compound & case & functional & remark & result \\
\hline
amorphous Si2N2O with NH2 (1.7 nm⁻²), OH (3.4 nm⁻²) and NH (3.4 nm⁻²), after adsorption of HF at 6.8 nm⁻² & 1.18 nm² surface cell & r2SCAN+rVV10 & a rebuilt layer, which a real surface needn't reach; one patch of a glass that a learned potential made; the starting surface has a lower form & mean Bader charge of added H bonded to 1 N 0.41 e; average H-N distance for added H with 1 bonded N neighbors 1.013 Å \\
rearranged form of bare C54-TiSi2(001), after adsorbing 0.6 F per nm² & 1.57 nm² surface cell & r2SCAN+rVV10 & a rebuilt layer, which a real surface needn't reach & mean Bader charge of added F bonded to 2 Ti -0.78 e; average F-Ti distance for added F with 2 bonded Ti neighbors 2.007 Å \\
initially clean a-Al2O3 with substitutional S_O at an areal density of 0.9 nm⁻² & 1.11 nm² surface cell & r2SCAN+rVV10 & one patch of a glass that a learned potential made & mean Bader charge of added S bonded to 2 Al -1.54 e; average S-Al distance for added S with 2 bonded Al neighbors 2.213 Å \\
O/H-Ge(111) (one H atop every surface Ge, 1.6 O per nm²) & 1.25 nm² surface cell & r2SCAN+rVV10 & - & mean Bader charge of added O bonded to 1 Ge and 1 H -1.20 e; mean O–Ge distance for added O bonded to 1 Ge and 1 H 1.807 Å; ⟨d_O–H⟩ for added O with 1 Ge and 1 H neighbors 0.965 Å \\
originally pristine β-phase Si3N4(10-10) surface that has adsorbed 3.0 HBr per square nanometer & 1.32 nm² surface cell & r2SCAN+rVV10 & a rebuilt layer, which a real surface needn't reach & mean Bader charge of added Br bonded to 1 Si -0.73 e; average Br-Si distance for added Br with 1 bonded Si neighbors 2.222 Å \\
Br-covered Rh(100) at a coverage of 0.9 Br atoms/nm², starting from the clean surface & 1.15 nm² surface cell & r2SCAN+rVV10 & its electronic state is in doubt & mean Bader charge of added Br bonded to 4 Rh -0.30 e; average Br-Rh distance for added Br with 4 bonded Rh neighbors 2.606 Å \\
GaN(0001) surface precovered with 3/4 ML NH2 and 1/4 ML NH3 atop Ga, with 3.8 HF per nm² then adsorbed & 1.05 nm² surface cell & r2SCAN+rVV10 & the polar slab has an unscreened field & mean Bader charge of added H bonded to 1 N 0.35 e; average H-N distance for added H with 1 bonded N neighbors 1.013 Å \\